First-principles data

single-layer hafnium disulfide on a Td-MoTe$_{2}$ electrode
functional: r2SCAN+rVV10 with HSE06 band edges
remark: this method failed a lab check: a barrier's change between two contacts, against spectra
n-SBH: 0.264 eV
p-SBH: 1.79 eV

orthorhombic Ca$_{2}$Ga$_{2}$O$_{5}$(010) covered by orthorhombic lead(II) oxide (100)
functional: r2SCAN+rVV10
separation work: 0.496 J/m²
shortest interatomic distance across the interface: 2.77 angstrom
dipole-induced potential shift at the interface: -0.464 eV

orthorhombic rubidium tetrachlorozincate (001) grown on cubic SiGe(110)
functional: r2SCAN+rVV10 with HSE06 band edges
valence-band edge of Rb$_{2}$ZnCl$_{4}$ above that of SiGe: -4.20 eV
conduction-band edge of Rb$_{2}$ZnCl$_{4}$ above that of SiGe: 0.758 eV

cubic potassium chloride (100) grown on cubic lead selenide (100)
functional: r2SCAN+rVV10 with HSE06 band edges
valence-band edge of KCl above that of PbSe: -3.36 eV
conduction-band edge of KCl above that of PbSe: 2.93 eV

tetragonal barium orthoplumbate (112) covered by orthorhombic dimolybdenum carbide (101)
functional: r2SCAN+rVV10
remark: this method failed a lab check: work of separation
separation work: 3.49 J/m²

wolframite indium niobate (010) covered by bcc tungsten(100)
functional: r2SCAN+rVV10
remark: this method failed a lab check: work of separation
separation work: 2.94 J/m²

YSb on InP(110)
functional: r2SCAN with HSE06 band edges
remark: this method failed a lab check: a barrier's change between two contacts on one III–V crystal; this method failed a lab check: a barrier's change between two nitrides or other such compounds on Si or Ge
n-SBH: -0.0515 eV
p-SBH: 1.39 eV

I4/mcm Ta2Ni(101) on Fm-3m TiN(100), fit 2
functional: r2SCAN+rVV10
separation work: 3.27 J/m²
shortest interatomic distance across the interface: 2.01 angstrom
contact potential difference Φ(Ta$_{2}$Ni) − Φ(TiN): 1.64 eV

P41212 TeO2(100) on P63/mmc MoSe2(0001), fit 2
functional: r2SCAN+rVV10
separation work: 0.223 J/m²
shortest interatomic distance across the interface: 3.39 angstrom
dipole-induced potential shift at the interface: -0.0430 eV

Li$_{2}$MgGa (space group F$\bar{4}$3m)
functional: r2SCAN
B$_{0}$: 37 GPa

In$_{5}$P$_{3}$S$_{3}$ (space group Pmm2)
functional: derived from HSE06 and from an estimate of the branch point (r2SCAN+rVV10)
E$_{BP}$ − E$_{CBM}$ (shifted): -0.832 eV

cubic lanthanum antimonide (100) covered by cubic nickel monoaluminide (110)
functional: r2SCAN+rVV10
separation work: 1.56 J/m²
shortest interatomic distance across the interface: 2.64 angstrom
contact potential difference Φ(NiAl) − Φ(LaSb): 1.00 eV

hexagonal magnesium boron nitride (10$\bar{1}$0) covered by antifluorite potassium sulfide (110)
functional: r2SCAN+rVV10
separation work: 1.01 J/m²
shortest interatomic distance across the interface: 2.42 angstrom
dipole-induced potential shift at the interface: -0.655 eV

niobium trialuminide/a-SiO$_{2}$ interface
functional: r2SCAN with HSE06 band edges
remark: a learned potential made the glass; doubtful
p-SBH: 5.37 eV

fcc silver(111) on a monoclinic indium germanate (010) substrate
functional: r2SCAN+rVV10 with HSE06 band edges
remark: this method failed a lab check: a barrier's change between two metals on one substrate
n-SBH: 0.697 eV
p-SBH: 3.18 eV

indium(101) deposited on ditungsten carbide (101)
functional: r2SCAN+rVV10
ideal work of separation (W$_{sep}$): 2.45 J/m²
work of adhesion W$_{ad}$ (at most 2γ_metal): 1.03 J/m²
contact angle: 0 deg
equilibrium interface separation d$_{eq}$: 2.00 angstrom

Fm-3m TiC(100) on Im-3m V(100)
functional: r2SCAN+rVV10
separation work: 4.74 J/m²
shortest interatomic distance across the interface: 2.00 angstrom
contact potential difference Φ(TiC) − Φ(V): 0.662 eV

cubic zinc sulfide (110) grown on rhombohedral KTbS$_{2}$(10$\bar{1}$1)
functional: r2SCAN+rVV10 with HSE06 band edges
remark: 4f levels left out
valence-band edge of ZnS above that of KTbS$_{2}$: -0.181 eV
conduction-band edge of ZnS above that of KTbS$_{2}$: 0.0826 eV

lorándite TlAsS$_{2}$(001) covered by orthorhombic InGaN$_{2}$(100) [wurtzite (11-20)]
functional: r2SCAN+rVV10
separation work: 1.06 J/m²
shortest interatomic distance across the interface: 1.90 angstrom
dipole-induced potential shift at the interface: -0.0525 eV

monoclinic Ta$_{2}$Se$_{3}$(10$\bar{1}$) covered by AlB2-type yttrium disilicide (11$\bar{2}$0)
functional: r2SCAN+rVV10
separation work: 0.660 J/m²
shortest interatomic distance across the interface: 2.71 angstrom
contact potential difference Φ(YSi$_{2}$) − Φ(Ta$_{2}$Se$_{3}$): -0.816 eV

cubic potassium chloride (100) covered by cubic boron arsenide (110)
functional: r2SCAN+rVV10
separation work: 0.186 J/m²
shortest interatomic distance across the interface: 3.51 angstrom
dipole-induced potential shift at the interface: 0.248 eV

monoclinic Nb$_{6}$C$_{5}$(021) covered by cubic tantalum carbide (100)
functional: r2SCAN+rVV10
separation work: 2.25 J/m²
shortest interatomic distance across the interface: 2.16 angstrom
contact potential difference Φ(TaC) − Φ(Nb$_{6}$C$_{5}$): 0.171 eV

Ti$_{6}$SiC$_{4}$ (space group Cmcm)
functional: r2SCAN
cell volume per atom: 12 Å^3/atom

cubic cadmium telluride (110) covered by tetragonal Ti$_{5}$Si$_{4}$(101)
functional: r2SCAN+rVV10
shortest interatomic distance across the interface: 2.73 angstrom
dipole-induced potential shift at the interface: 0.406 eV